DFT results

RPBE gives the CsCl-type IrAl(110) / 7.9 O atoms per nm² / CsCl-type IrAl(110) junction (listed from the bottom up, close-packed rows parallel) (remark: the same calculation in r2SCAN missed its lab check; an idealized interface; a lower structure may exist) a separation energy per unit area at the weakest plane of 2.12 J m⁻².